| formula | space group | method | result |
|---|---|---|---|
| Ag13Ga5 | Pm | r2SCAN | n(Ag 4d) per atom summed over filled states 9.8; centre of gravity of the occupied Ag 4d states with respect to the Fermi energy -5.17 eV; n(Ga 4s) per atom summed over filled states 1.4; centre of gravity of the occupied Ga 4s states with respect to the Fermi energy -6.57 eV; n(Ga 4p) per atom summed over filled states 2.5; centre of gravity of the occupied Ga 4p states with respect to the Fermi energy -3.64 eV |
| tetragonal Ca5Au4Ge | P4/mmm, no. 123 | r2SCAN | ε2 at 0.5 eV excluding the intraband (Drude) term 59; ε2 at 0.75 eV excluding the intraband (Drude) term 19; ε2 at 1 eV excluding the intraband (Drude) term 15; ε2 at 1.25 eV excluding the intraband (Drude) term 16; ε2 at 1.5 eV excluding the intraband (Drude) term 10; ε2 at 2 eV excluding the intraband (Drude) term 3.5 |
| rhombohedral Zr2Mo3Mn | R-3m, no. 166 | r2SCAN | plasma energy ħω_p 3.79 eV; rms Fermi velocity ⟨v_F²⟩^(1/2) 3.79 ×10⁵ m/s; ρ0λ product 14.1 ×10⁻¹⁶ Ω m²; minimum plasma frequency 2.33 eV; largest principal plasma frequency 4.34 eV; resistivity × MFP along the best axis 10.9 ×10⁻¹⁶ Ω m² |
| aravaipaite (Pb3AlF9·H2O) | P-1, no. 2 | r2SCAN | elastic modulus c44 25.6 GPa; elastic modulus c55 30.1 GPa; elastic modulus c66 34.0 GPa; elastic modulus c14 10.6 GPa; elastic modulus c15 -2.9 GPa; elastic modulus c16 -5.1 GPa |
| tetragonal Ti4VRh3 | I4/mmm, no. 139 | r2SCAN | Vzz at the Ti nucleus 0.32 ×10²¹ V/m²; ηQ(Ti) 0.61; magnitude of the Ti quadrupole coupling constant 1.93 MHz; highest pure quadrupole resonance frequency of titanium 0.398 MHz; Vzz at the V nucleus 1.17 ×10²¹ V/m²; ηQ(V) 0.00 |
| rhombohedral Rb2PaU3O12 | R-3m, no. 166 | r2SCAN | Vzz at the Rb nucleus -0.24 ×10²¹ V/m²; ηQ(Rb) 0.00; magnitude of the Rb quadrupole coupling constant 0.788 MHz; highest pure quadrupole resonance frequency of rubidium 0.394 MHz |
| tetragonal VFe6Si | P4/mmm, no. 123 | r2SCAN | maximum ρλ over the transport axes 12.9 ×10⁻¹⁶ Ω m²; transport spin polarisation 40 % |
| tetragonal Mn2CrAl | P4/mmm, no. 123 | r2SCAN | plasma energy ħω_p 4.33 eV; rms Fermi velocity ⟨v_F²⟩^(1/2) 3.76 ×10⁵ m/s; ρ0λ product 11.4 ×10⁻¹⁶ Ω m²; minimum plasma frequency 3.62 eV; largest principal plasma frequency 4.64 eV; resistivity × MFP along the best axis 10.2 ×10⁻¹⁶ Ω m² |
| monoclinic K2Y2PuS6 | C2/m, no. 12 | r2SCAN+rVV10 | cell volume per atom 27.8 Å³/atom |
| tetragonal Y4SnGe2 | I-42d, no. 122 | r2SCAN | D(EF) 0.084 per eV per atom |
| tetragonal Ce2Co4GeP3 | P-4m2, no. 115 | r2SCAN | magnetization 0.077 T; spin polarisation at the Fermi level 9 % |
| tetragonal La2SbTe | P4/mmm, no. 123 | r2SCAN+rVV10 | CIELAB lightness L* 62; CIELAB a* -1; b* value -1; C* (CIELAB color) 1 |